formula, system, functional, remark, gas-phase electronic part of the Gibbs energy barrier at 25 °C [kJ/mol], continuum solvation part of the Gibbs energy barrier at 25 °C [kJ/mol], zero-point part of the Gibbs energy barrier at 25 °C [kJ/mol], thermal enthalpy part of the Gibbs energy barrier at 25 °C [kJ/mol], entropic (-TΔS) part of the Gibbs energy barrier at 25 °C [kJ/mol]
Si-Si bond cleavage in Si(SiH3)F2-SiH3 (a cluster model of silicon) by HF2⁻ in aqueous solution, "2 further explicit waters, etchant at 1 mol/L, associative path", ωB97M-V/SMD//B3LYP-D4, this method missed its lab check, 73.7, -11.6, -5.6, -0.6, 2.9
the aqueous cleavage of the Si-N bond of Si(NH2)2(OH)-NH2 (a cluster model of silicon nitride) by OH⁻ with N(CH3)4⁺, "3 further explicit waters, etchant at 1 mol/L, its parts already together, associative path", ωB97M-V/SMD//B3LYP-D4, this method missed its lab check; ωB97M-V's Si-N barriers are far below those from measured etch rates, -72.2, 64.0, 14.6, -3.2, 57.7
Si–O bond-breaking reaction of the OH⁻ anion with the silylated oxide or low-κ film model cluster Si(CH2CH2CF3)(CH3)2-OSiH3 in water, "3 further explicit waters, etchant at 1 mol/L, associative path", ωB97M-V/SMD//B3LYP-D4, this method missed its lab check, -72.0, 68.1, 11.9, -3.4, 65.1
cleavage of the Si–O bond in Si(OH)3-OH by OH⁻ in aqueous solution, "1 further explicit water, etchant at 1 mol/L, associative path", ωB97M-V/SMD//B3LYP-D4, this method missed its lab check; with so few waters the barrier may be far off, 19.9, 25.9, -2.1, -2.8, 7.0
H3PO4-assisted hydrolysis of the Ge–H bond in GeH3-H in aqueous solution, "3 further explicit waters, etchant at 1 mol/L, direct path with no adduct", ωB97M-V/SMD//B3LYP-D4, this method missed its lab check; ωB97M-V's barriers for Ge and SiGe are far above those from measured etch rates, 250.2, -137.2, 5.5, 0.1, 41.5
"aqueous Si(OH)F2-OSiH3 + H3PO4 reaction (Si–O cleavage, SiO2 cluster model)", "6 further explicit waters, etchant at 1 mol/L, associative path", ωB97M-V/SMD//B3LYP-D4, this method missed its lab check, 5.3, -21.2, 12.4, -2.6, 63.5
neutral Si–N bond hydrolysis in Si(CH3)2(NH2)–NHSiH3 (SiCN cluster model) in water, "3 further explicit waters, in pure water, associative path", ωB97M-V/SMD//B3LYP-D4, "this method missed its lab check; rough, as its top isn't a saddle; ωB97M-V's Si-N barriers are far below those from measured etch rates", 29.5, -4.5, 10.8, -3.0, 50.9
aqueous Si–Ge oxidation reaction between H2O2 and the Si(OH)3–Ge(GeH3)3 molecular cluster model of SiGe, "3 further explicit waters, etchant at 1 mol/L, multistep oxidation", ωB97M-V/SMD//B3LYP-D4, this method missed its lab check; ωB97M-V's barriers for Ge and SiGe are far above those from measured etch rates, -30.3, 47.9, 7.2, -6.3, 68.9